Computed values

Crystal  Space group  Method  Enthalpy of formation [eV atom⁻¹]
Au2V2TaC2  P63/mmc, No. 194  r2SCAN meta-GGA  -0.42
Sr2ZrSnSi2O10  Pna21  HSE06 hybrid DFT  -2.90
ordered Hf0.375Zr0.625N  R-3m, No. 166  r2SCAN meta-GGA  -1.92
Sn5Mg2Te8  R-3m, No. 166  r2SCAN meta-GGA  -0.40
Sc3CH3F8  Cm, No. 8  r2SCAN meta-GGA  -3.08
CuAlI4  I222  HSE06 hybrid DFT  -0.68
Li4Ba3Si2N6  C2/m  r2SCAN meta-GGA  -0.97
Sc5Na2S6  R-3m, No. 166  r2SCAN+rVV10  -1.93
Al2CdSiAs4  I-42m, No. 121  r2SCAN+rVV10  -0.39
TaZr3N4  R-3m, No. 166  r2SCAN meta-GGA  -1.71
Sn3Pb7Au3Pt7Zr4Sc3Th3  R3m, No. 160  r2SCAN+rVV10  -0.89
Ti3NbN4  I4/mmm  r2SCAN meta-GGA  -1.75